Formula & Space group & System & observed & Method & Remark & Calculated E$_{g}$ [eV] \\
\hline
Nb2WCN2 & Amm2 & (010) surface, 7.3 Å film & - & PBEsol & - & 0.00 \\
bismuth bromide & P$\bar{3}$1m & nanosheet, 2 layers & - & rSCAN & - & 3.16 \\
ordered Hf$_{0.5}$Zr$_{0.5}$Se$_{2}$ & C2/m & - & - & PBEsol & doubtful: the gap is so narrow that the bands may be crossed or inverted & 0.04 \\
ZrWO4 & F222 & - & - & r2SCAN & - & 0.00 \\
In$_{2}$Al$_{5}$(11$\bar{2}$0) slab & R$\bar{3}$m & 6.2 Å film & - & optB88-vdW & - & 0.00 \\
Pb4TeS3 & Pm-3m & - & - & rev-vdW-DF2 & - & 0.16 \\
LaAu2 & - & (110) film, about 8 Å thick, with Zn for the outermost Au & - & PBE & - & 0.00 \\
InTaO$_{2}$S$_{2}$(100) slab & Cmmm & 6.8 Å film & - & PBE & - & 0.80 \\
BiSbS$_{3}$ & Cm & nanosheet, 2 layers & - & HSE06+D3(BJ) & - & 1.07 \\
Zn2Al3 & - & (010) film, about 14 Å thick ({110} on the underlying cubic axes), with Ga for the outermost Al & - & PBEsol & - & 0.00 \\
Zn2PBr & R3m & sheet, 1 layer & - & HSE06 & - & 1.27 \\
B$_{4}$N$_{3}$P(010) slab & Cm & 6.8 Å film & - & PBEsol & - & 1.12 \\
NbTiO$_{4}$(100) slab & I$\bar{4}$m2 & 3.9 Å film & - & PBE & - & 0.00 \\
Al$_{5}$In$_{3}$Ga$_{4}$Te$_{2}$Se$_{10}$ & - & nanosheet & - & PBEsol & - & 1.67 \\
FeCoB$_{2}$ & - & (010)-cut slab, about 8 Å thick (on the ordered crystal's own axes), with Ni for the outermost Fe & - & LDA & - & 0.00 \\
Al$_{6}$PAs$_{5}$ & Pm & - & - & PBEsol & - & 1.23 \\
ordered Ga$_{0.5}$Al$_{0.5}$Sb(11$\bar{2}$0) slab & R3m & 4.4 Å film & - & HSE06@PBE & - & 1.72 \\
indium arsenide & - & (10$\bar{1}$0)-cut slab, about 8 Å thick & - & HSE06@PBE & - & 1.28 \\
BaNCSCl(010) slab & P2$_{1}$/m & 9.3 Å film & - & r2SCAN & - & 4.51 \\
ordered Al$_{0.25}$Ga$_{0.75}$As & P$\bar{4}$m2 & - & Al0.25Ga0.75As (alloy, F-43m): band gap = 1.81 eV (film, 300 K, direct, reflectivity) & HSE06@PBE & - & 1.75 \\
6H-CdI2 & P-3m1 & sheet, 2 layers & bulk CdI2 (phase not stated): band gap = 3.1 eV (bulk) & HSE06 & - & 3.31 \\
ordered Cd$_{0.5}$Zn$_{0.5}$O(11$\bar{2}$0) slab & P3m1 & 10.1 Å film & - & HSE03 & - & 1.83 \\
ordered WS$_{1.5}$Se$_{0.5}$ & P2$_{1}$/m & nanosheet, 2 layers & - & HSEsol & - & 1.90 \\
rhombohedral gallium fluoride(10$\bar{1}$0) slab & - & 7.2 Å film & bulk GaF3 (R-3c): band gap = 9.8 eV & HSE06@PBE & - & 5.91 \\